* α-quartz GeO2 (space group P3121), H migration by the interstitial mechanism, path: the lowest for long-range travel, charge +1: hybrid DFT (HSE06) (remark: a rival form or path lies close; not checked against measurements) lowest principal value of the migration dipole tensor, P_saddle − ⟨P_ground⟩ with the ground state averaged over its orientations (positive when it dilates the lattice) -4.4 eV, ΔP_2 (ΔP_1 ≤ ΔP_2 ≤ ΔP_3), principal values of the saddle-point elastic dipole minus the orientation-averaged ground-state dipole, positive = expansive -1.5 eV, largest principal value of the saddle-point elastic dipole tensor relative to the orientationally averaged ground-state dipole tensor (positive for lattice expansion) 1.4 eV
* monoclinic zirconium(IV) oxide, vacancy-mediated Hf diffusion on the Zr sublattice, path: the lowest for long-range travel along one line, charge -4: DFT (r2SCAN) (remark: a rival form or path lies close; not checked against measurements) lowest principal value of the migration dipole tensor, P_saddle − ⟨P_ground⟩ with the ground state averaged over its orientations (positive when it dilates the lattice) -16.5 eV, ΔP_2 (ΔP_1 ≤ ΔP_2 ≤ ΔP_3), principal values of the saddle-point elastic dipole minus the orientation-averaged ground-state dipole, positive = expansive 0.6 eV, largest principal value of the saddle-point elastic dipole tensor relative to the orientationally averaged ground-state dipole tensor (positive for lattice expansion) 4.7 eV
* magnesium monoxide (MgO) (space group Fm-3m, no. 225), migration of the Cu interstitial, path: the lowest for long-range travel, charge +1: DFT-PBEsol (remark: not checked against measurements) lowest principal value of the migration dipole tensor, P_saddle − ⟨P_ground⟩ with the ground state averaged over its orientations (positive when it dilates the lattice) -11.1 eV, ΔP_2 (ΔP_1 ≤ ΔP_2 ≤ ΔP_3), principal values of the saddle-point elastic dipole minus the orientation-averaged ground-state dipole, positive = expansive 2.5 eV, largest principal value of the saddle-point elastic dipole tensor relative to the orientationally averaged ground-state dipole tensor (positive for lattice expansion) 12.1 eV
* 3C-metallic silver, migration of the F interstitial, path: the lowest for long-range travel: RPBE (remark: a doubtful electronic state; the same calculation in PBEsol missed its lab check) lowest principal value of the migration dipole tensor, P_saddle − ⟨P_ground⟩ with the ground state averaged over its orientations (positive when it dilates the lattice) -2.3 eV, ΔP_2 (ΔP_1 ≤ ΔP_2 ≤ ΔP_3), principal values of the saddle-point elastic dipole minus the orientation-averaged ground-state dipole, positive = expansive 2.8 eV, largest principal value of the saddle-point elastic dipole tensor relative to the orientationally averaged ground-state dipole tensor (positive for lattice expansion) 2.8 eV
* hafnium zirconate (HfZrO4) (space group Pc, no. 7), migration of the In interstitial, an ordered alloy, path: the lowest for long-range travel along one line, charge +3: DFT (r2SCAN) (remark: depends on the cell's size; a rival form or path lies close; not checked against measurements) lowest principal value of the migration dipole tensor, P_saddle − ⟨P_ground⟩ with the ground state averaged over its orientations (positive when it dilates the lattice) -13.6 eV, ΔP_2 (ΔP_1 ≤ ΔP_2 ≤ ΔP_3), principal values of the saddle-point elastic dipole minus the orientation-averaged ground-state dipole, positive = expansive -0.1 eV, largest principal value of the saddle-point elastic dipole tensor relative to the orientationally averaged ground-state dipole tensor (positive for lattice expansion) 12.7 eV
* α-quartz SiO2 (space group P3221), Zr migration by the interstitial mechanism, path: the lowest for long-range travel along one line, charge +2: hybrid DFT (HSE06) (remark: the supercell may bias an open shell's anisotropy; not checked against measurements) lowest principal value of the migration dipole tensor, P_saddle − ⟨P_ground⟩ with the ground state averaged over its orientations (positive when it dilates the lattice) -2.4 eV, ΔP_2 (ΔP_1 ≤ ΔP_2 ≤ ΔP_3), principal values of the saddle-point elastic dipole minus the orientation-averaged ground-state dipole, positive = expansive 2.0 eV, largest principal value of the saddle-point elastic dipole tensor relative to the orientationally averaged ground-state dipole tensor (positive for lattice expansion) 5.7 eV
* MnP-type NiSi (space group Pnma), Ge migration by the vacancy mechanism, path: the lowest for long-range travel along one line, on Si's site, paired with a vacancy of Si: DFT-PBEsol (remark: a rival form or path lies close; not checked against measurements) lowest principal value of the migration dipole tensor, P_saddle − ⟨P_ground⟩ with the ground state averaged over its orientations (positive when it dilates the lattice) 1.4 eV, ΔP_2 (ΔP_1 ≤ ΔP_2 ≤ ΔP_3), principal values of the saddle-point elastic dipole minus the orientation-averaged ground-state dipole, positive = expansive 5.7 eV, largest principal value of the saddle-point elastic dipole tensor relative to the orientationally averaged ground-state dipole tensor (positive for lattice expansion) 9.8 eV
* monoclinic HfO2 (space group P21/c), P migration by the interstitial mechanism, path: the lowest for long-range travel within one plane, charge -1: DFT (r2SCAN) (remark: not checked against measurements) lowest principal value of the migration dipole tensor, P_saddle − ⟨P_ground⟩ with the ground state averaged over its orientations (positive when it dilates the lattice) 3.4 eV, ΔP_2 (ΔP_1 ≤ ΔP_2 ≤ ΔP_3), principal values of the saddle-point elastic dipole minus the orientation-averaged ground-state dipole, positive = expansive 18.4 eV, largest principal value of the saddle-point elastic dipole tensor relative to the orientationally averaged ground-state dipole tensor (positive for lattice expansion) 22.3 eV
* wurtzite GaN (space group P63mc), Au migration by the interstitial mechanism, path: the lowest for long-range travel within one plane, charge +1: DFT-PBEsol (remark: not checked against measurements) lowest principal value of the migration dipole tensor, P_saddle − ⟨P_ground⟩ with the ground state averaged over its orientations (positive when it dilates the lattice) -7.4 eV, ΔP_2 (ΔP_1 ≤ ΔP_2 ≤ ΔP_3), principal values of the saddle-point elastic dipole minus the orientation-averaged ground-state dipole, positive = expansive -1.0 eV, largest principal value of the saddle-point elastic dipole tensor relative to the orientationally averaged ground-state dipole tensor (positive for lattice expansion) 12.2 eV
* rutile tin(IV) oxide (space group P42/mnm, no. 136), vacancy-mediated Cl diffusion on the O sublattice, path: the lowest for long-range travel, charge +3: DFT (r2SCAN) (remark: a rival form or path lies close; not checked against measurements) lowest principal value of the migration dipole tensor, P_saddle − ⟨P_ground⟩ with the ground state averaged over its orientations (positive when it dilates the lattice) -17.8 eV, ΔP_2 (ΔP_1 ≤ ΔP_2 ≤ ΔP_3), principal values of the saddle-point elastic dipole minus the orientation-averaged ground-state dipole, positive = expansive 4.3 eV, largest principal value of the saddle-point elastic dipole tensor relative to the orientationally averaged ground-state dipole tensor (positive for lattice expansion) 17.1 eV
* elemental rhodium (Rh) (space group Fm-3m, no. 225), vacancy-mediated Cr diffusion on the Rh sublattice, path: the lowest for long-range travel: RPBE (remark: the same calculation in PBEsol missed its lab check) lowest principal value of the migration dipole tensor, P_saddle − ⟨P_ground⟩ with the ground state averaged over its orientations (positive when it dilates the lattice) 0.2 eV, ΔP_2 (ΔP_1 ≤ ΔP_2 ≤ ΔP_3), principal values of the saddle-point elastic dipole minus the orientation-averaged ground-state dipole, positive = expansive 0.3 eV, largest principal value of the saddle-point elastic dipole tensor relative to the orientationally averaged ground-state dipole tensor (positive for lattice expansion) 8.9 eV
* α-Al2O3 (space group R-3c), Cl migration by the vacancy mechanism, path: the lowest for long-range travel, on O's site, paired with a vacancy of O, charge +3: DFT (r2SCAN) (remark: a rival form or path lies close; the pair may not be bound; not checked against measurements) lowest principal value of the migration dipole tensor, P_saddle − ⟨P_ground⟩ with the ground state averaged over its orientations (positive when it dilates the lattice) -5.1 eV, ΔP_2 (ΔP_1 ≤ ΔP_2 ≤ ΔP_3), principal values of the saddle-point elastic dipole minus the orientation-averaged ground-state dipole, positive = expansive 13.2 eV, largest principal value of the saddle-point elastic dipole tensor relative to the orientationally averaged ground-state dipole tensor (positive for lattice expansion) 14.5 eV